With r²SCAN+rVV10, we obtain for fcc La in Fm-3m a D(E) averaged from about 0.4 eV below to about 0.4 eV above E<sub>F</sub> of 1.608 states/eV per atom.

With PBE, we obtain for HfZrGeSi<sub>3</sub> in C2 a D(E) averaged from about 0.4 eV below to about 0.4 eV above E<sub>F</sub> of 0.320 states/eV per atom.

With r2SCAN, we obtain for ZrMo<sub>2</sub> Laves phase a D(E) averaged from about 0.4 eV below to about 0.4 eV above E<sub>F</sub> of 0.574 states/eV per atom.

With r2SCAN, we obtain for Re<sub>Nb</sub> in WNbSi<sub>4</sub> in C2/m (on 1 of 6 sublattice sites) a D(E) averaged from about 0.4 eV below to about 0.4 eV above E<sub>F</sub> of 0.230 states/eV per atom.

Calculations on Nb6BC3 in C2 with optB88-vdW yield a D(E) averaged from about 0.4 eV below to about 0.4 eV above E<sub>F</sub> of 0.420 states/eV per atom.

With PBEsol, we obtain for Ga<sub>4</sub>Sb<sub>3</sub>As in P-43m (remark: doubtful) a D(E) averaged from about 0.4 eV below to about 0.4 eV above E<sub>F</sub> of 0.037 states/eV per atom.

With PBE, we obtain for neutral V<sub>Te</sub> (next to 3 Ni) in PtNiTe<sub>2</sub> in R3m ((0001)-oriented, in-plane biaxial strain of +1.5%, supercell size 28 atoms) a D(E) averaged from about 0.4 eV below to about 0.4 eV above E<sub>F</sub> of 0.535 states/eV per atom.

Calculations on Au<sub>Pd</sub> in pyrite-type PdSe<sub>2</sub> (on 1 of 8 sublattice sites) with PBE yield a D(E) averaged from about 0.4 eV below to about 0.4 eV above E<sub>F</sub> of 0.571 states/eV per atom.

Calculations on P<sub>O</sub> (site 1 of 3) in MoSn<sub>3</sub>O<sub>8</sub> in Cmmm (12.5% P-doped) with r2SCAN yield a D(E) averaged from about 0.4 eV below to about 0.4 eV above E<sub>F</sub> of 0.163 states/eV per atom.

Calculations on bcc Na with optB88-vdW (remark: doubtful) yield a D(E) averaged from about 0.4 eV below to about 0.4 eV above E<sub>F</sub> of 0.473 states/eV per atom.

With PBE, we obtain for Ti2TaMoSe8 in Pmm2 a D(E) averaged from about 0.4 eV below to about 0.4 eV above E<sub>F</sub> of 0.476 states/eV per atom.

Calculations on Ag<sub>Pt</sub> in Ir<sub>3</sub>Pt in Cmmm (on 1 of 8 sublattice sites) with vdW-DF-cx yield a D(E) averaged from about 0.4 eV below to about 0.4 eV above E<sub>F</sub> of 1.219 states/eV per atom.